Simulation summary

cubic Au(110) surface (space group Fm-3m, #225), 4.3 Å slab | PBEsol+D3(BJ) | electron work function: 5.31 eV; vs experiment: work function = 5.2 eV (fcc, single crystal, (110) face)
tetragonal Ti₂NbN₃(110) surface (space group I4/mmm, #139), 8.6 Å slab | DFT-PBEsol | electron work function: 3.00 eV